At the r2SCAN+rVV10 level, Mo(100)/NbC(100) shows a work of separation W_sep of 5.63 J m⁻², a d_min (film–substrate) of 2.07 Å and a work function difference (Mo minus NbC) of 0.152 eV. According to r2SCAN+rVV10 with HSE06 band edges, Fm-3m NbN(100) on P4/nmm SrHCl(001) (remark: this method failed a lab check: a barrier's change between two metals on one substrate) has an n-SBH of 1.24 eV and a p-SBH of 3.80 eV. According to r2SCAN+rVV10 with HSE06 band edges, SrSe(100) with an InGaP₂(100) [zincblende (110)] overlayer has a valence band offset Ev(InGaP₂) − Ev(SrSe) of 0.769 eV and a conduction band offset Ec(InGaP₂) − Ec(SrSe) of -0.390 eV. According to r2SCAN+rVV10, a film of Au(111) on orthorhombic perovskite-type NaTaO₃(010) has a vertical distance across the interface of 2.43 Å.